Computed values

Ag7Al3 (P-1, triclinic), Pb incorporated on the Al sublattice (next to 12 Ag), 1 out of 9 by DFT (PBEsol) => ΔE_sub 0.96 eV
RuNi3Si8 (Fmmm, orthorhombic), neutral missing Si atom (site 1 of 2), supercell of 24 atoms by optB88-vdW => mean density of states in a window of roughly ±0.4 eV centred on EF 0.318 states/eV per atom
Y2Sc3AlN6 (Pm, monoclinic), neutral missing Y atom (site 1 of 2), pure-element reservoirs, 24-atom supercell by r2SCAN+D3(BJ) => formation enthalpy 9.18 eV
Mg2Zn3Se4Te (R3m, rhombohedral), neutral Te on the Se site (site 4 of 4), pure-element reservoirs, 40-atom supercell by r2SCAN meta-GGA => formation enthalpy 1.05 eV
LaAsS (010) surface (Pnma, orthorhombic), 7.9 Å thin film by r2SCAN meta-GGA => ⟨dNN⟩ 2.713 angstrom, z_max − z_min of the slab's atomic positions 6.309 angstrom, minimum atomic pair distance r_min 2.600 angstrom
Ti3Br5Cl (Cm, monoclinic) by r2SCAN+D3(BJ) => excess enthalpy over a mechanical mixture of R3m TiCl2 and R3m TiBr2 4.321 meV/atom
VAlFe2 (F222, orthorhombic) by r2SCAN meta-GGA (remark: doubtful) => average volume per atom 12.6 A^3/atom
spinel nickel germanate by CAM-B3LYP => calculated maximum bandgap in the neighbourhood of the Fermi energy 7.096 eV, calculated HOMO-LUMO gap 7.096 eV, largest atomic spin magnetic moment 1.739 Bohr magnetons [measured: ordered moment 2.2 μB (spinel, for Ni, neutron diffraction)]
YCu3P2 (C2/m), (001) surface, 12.7 Å film by HSEsol => work function φ 2.63 eV
In2AlPSb2 (I-4m2), Si substituting for Al, 1 in 5 by r2SCAN+rVV10 (remark: doubtful) => ΔE_sub 1.52 eV
VMnAl2 (110) surface (F-43m, cubic), 16.6 Å thin film by DFT-LDA => largest atomic spin magnetic moment 1.893 Bohr magnetons
calcium orthotellurate (Ca3TeO6) (P21/c, monoclinic), P incorporated on the O sublattice (site 2 of 3), 1 out of 24 by r2SCAN+D4 => net μ_spin per cell 1 Bohr magnetons, largest atomic spin magnetic moment 0.452 Bohr magnetons